[PBEsol] triclinic GaSeTe (space group P1): electron effective mass = 0.15 m_e
[HISS] Sn3Pt2S10 (space group C2/m), sheet, 1 layer (remark: doubtful): electron effective mass = 0.57 m_e